Computed values

With HSE06-D3(BJ) on r2SCAN+rVV10 geometries, we obtain for a single helium atom on an unsupported h-BN monolayer missing one boron atom (remark: r2SCAN+rVV10 missed its lab check on the few such cases measured) a physisorption energy (negative if bound) of -0.019 eV.

Calculations on an O atom (bonded to 2 In and 1 Zn; to 2 In, 1 Ga and 1 Zn without the defect; 3.28 Å from the defect) at interstitial H (charge +1; as a hydroxyl; nearest metals In at 2.6 Å, In at 2.6 Å, Zn at 2.8 Å, In at 2.8 Å and Zn at 3.0 Å) in a-InGaZnO4 (low density, 4.75 g/cc) with DFT (r2SCAN) (remark: such values missed their lab check; a learned potential made the glass) yield an electric quadrupole coupling constant C_Q of the O-17 nucleus of 4.42 MHz and a ηQ of 0.28.

With RPBE//rev-vdW-DF2, we obtain for SiBr2I(ads) → SiBr2(ads) + I(ads) on Si-terminated TaSi2(10-12) (remark: not checked against measurements; the surface itself rearranges) a ΔE of reaction with adsorbates at infinite separation of -0.16 eV.

Calculations on SiFI2* on Si-terminated C54-TiSi2(111) with optB88-vdW//rev-vdW-DF2 (remark: the same calculation in rev-vdW-DF2 missed its lab check) yield a formation energy (gas-phase reference states: HF, SiH4, HI, H2) of -3.77 eV.

Calculations on a surface Si atom (bonded to 6 Ni, and to Si of the adsorbate; 1.4 Å below the adsorbate-free surface's top heavy atom) beside reacted SiH2 (split into SiH (on Ni and Si) and H (on Ni)) on pristine (010) facet of Pnma NiSi (smallest lattice constant b) (coverage 0.89 per nm²) with PBEsol ΔSCF on r2SCAN+rVV10 geometries (remark: its lab check passed, but had no case like this; the thin slab distorts; the surface is metastable, as it has a lower form; other products may be lower) yield a Si 2p3/2 core-level binding energy (CLBE, Fermi-level reference, aligned to one measured peak) of 99.63 eV and a ΔBE(Si 2p3/2) vs. the substrate peak of -0.13 eV.

Calculations on the isolated neutral Te–Os diatomic system (lowest electronic state found, relative to the separate atoms) with scalar-relativistic r2SCAN (remark: not checked against measurements; lacks spin-orbit coupling, which matters here) yield a potential energy of interaction with the atoms 1.2 Å apart of 130.0 eV, a potential energy of interaction with the atoms 1.3 Å apart of 84.62 eV, a potential energy of interaction with the atoms 1.4 Å apart of 54.08 eV, a potential energy of interaction with the atoms 1.5 Å apart of 33.59 eV, a potential energy of interaction with the atoms 1.6 Å apart of 20.19 eV and a potential energy of interaction with the atoms 1.8 Å apart of 5.708 eV.

Calculations on randomly placed Al vacancies in HfAl [Cmcm] (6.2 per 100 lattice sites, or 12% of the Al sites, atoms at rest, averaged over directions) with PBEsol + Kubo-Greenwood (remark: not checked against measurements) yield a residual electrical resistivity of 99.9 micro-ohm cm and a residual resistivity per unit defect concentration of 16 μΩ cm per % of sites.

Calculations on the band of the Si-O stretch of OH bonded to Si (mixed with the bend of OH bonded to Si; one mode per cell) at the reacting site after the step Hf-O-H* + SiH3(NiPr2) → Hf-O-SiH3* + HNiPr2 (earlier: HfCl4 binds at O-H and loses Cl as HCl, then H2O replaces the grafted group's Cl with OH, releasing HCl (three times)) on α-cristobalite SiO2(101) with a single-silanol density of 4.9 nm⁻² (1.6 nm² cell) with r2SCAN+rVV10 (remark: the product may have lower forms) yield an average length of the stretching bonds of 1.615 angstrom, a bond-projected interatomic force constant in Cartesian coordinates of 27.9 eV/Å² and a share of the assigned vibration in the band of 45 %.

Calculations on Sb on Sn's site next to a vacancy of Sn in rutile SnO2 [P42/mnm] (charge -3, atom: Sb with 6 O at 1.89 to 2.07 Å, part of the defect) with HSE06 ΔSCF on r2SCAN geometries (remark: such values missed their lab check, which had only other elements) yield a ΔEB(Sb 3d) relative to Sb_Sn (q = +1) of -1.92 eV.

With RPBE//r2SCAN+rVV10, we obtain for the reaction O-H* + Hf(NMe2)4 → O-Hf(NMe2)3* + HNMe2 (first ligand exchange) on GaN(0001), with OH on three in four of the top Ga atoms and H2O on the rest (1.05 nm² cell) (remark: not checked against measurements; the polar slab has an unscreened field) a ΔE_ads before reaction (negative if bound) of 1.39 eV.

Calculations on the removal of one surface atom as SiCl4(g) on reconstructed clean β-Si3N4(0001) surface after replacement of 2.7 N atoms per nm² with 3 Cl each (1.50 nm² cell) with HSE06//r2SCAN+rVV10 (remark: not checked against measurements; a rebuilt layer, which a real surface needn't reach; an upper bound) yield an energy required for removal at the least strongly held site found, any ligands being taken from the surface of 2.74 eV.

With PBEsol (partly with r2SCAN force constants) + T-matrix and Boltzmann transport, we obtain for substitutional C on the B site in c-BAs (charge +1, no free-carrier scattering) (remark: the same calculation in r2SCAN missed its lab check on dopants that give free carriers) a κL at 300 K with 1 × 10¹⁷ defects/cm³ of 1250 W/m-K, a κL at 300 K with 1 × 10¹⁸ defects/cm³ of 1240 W/m-K, a lattice heat conductivity for 1 × 10¹⁹ defects per cubic centimeter at 300 K of 1140 W/m-K, a kph (300 K, defect conc. 1e20 cm⁻³) of 673 W/m-K and a lattice thermal conductivity κL (300 K, 1e21 defects/cm³) of 226 W/m-K.

With DFT (LDA), we obtain for wurtzite GaN with 16.7% La on the cation sublattice ((0001) film at +1% biaxial strain, one quasi-random Ga40La8N48 cell, single domain) (remark: the same calculation in r2SCAN+rVV10 missed its lab check) an effective d33 of a film clamped by its substrate, along the film normal of 4.20 pm/V.

With scalar-relativistic PBE0, we obtain for an isolated pair of neutral Mg and Lu atoms (lowest electronic state found, head-on collision, by centre-of-mass energy) (remark: not checked against measurements) a distance of closest approach at 1 eV of 2.419 angstrom, a distance of closest approach at 3 eV of 2.072 angstrom, a distance of closest approach at 10 eV of 1.661 angstrom, a distance of closest approach at 30 eV of 1.331 angstrom, a distance of closest approach at 100 eV of 1.013 angstrom and a distance of closest approach at 300 eV of 0.752 angstrom.

Calculations on the aqueous [Cu(C4H5O6)(H2O)5]⁺ ion (octahedral, doublet, ligand bound by 1 carboxyl O, protonated at alcohol O ×2 and carboxyl O; ligand, in any protonation state: L-tartrate) with ωB97M-V/SMD//B3LYP-D4 with no outer waters yield an IAO-derived charge on the copper atom of 1.45 e, an intrinsic atomic orbital charge on the L-tartrate ligand of -0.69 e, a mean IAO charge of the aqua ligands of 0.05 e, a q_IAO(most positive H) of 0.440 e and an integrated spin density on Cu of 0.79.

With r2SCAN+rVV10//rev-vdW-DF2, we obtain for the reaction CH3N* → CH2N* + H* on Al-terminated RuAl(100) (remark: not checked against measurements) a ΔE of reaction with adsorbates at infinite separation of 0.51 eV.